First-principles data

Crystal; System; Method; Remark; Shortest bond from adsorbate P to surface Ta [angstrom]; Largest change in d(P–H) from the free to the adsorbed molecule [angstrom]
adsorbed PH3 on amorphous Ta2O5 at an OH coverage of 4.7 groups per nm²; adsorbed without dissociation, 0.79/nm²; r2SCAN+rVV10; "one small patch, and a learned potential made the glass; the surface is metastable, as it has a lower form"; 2.87; -0.009